According to DFT-LDA, AgBaF3 (Pm-3m) (remark: doubtful: it includes the strain energy of another functional's geometry) has a formation energy of -2.46 eV/atom. At the DFT (PBEsol) level, Sn4PbSi3 (R3m) (lattice parameters set to Sn4GeSi3 values) (remark: without LO-TO splitting) shows a highest zone-center phonon of 458 cm-1.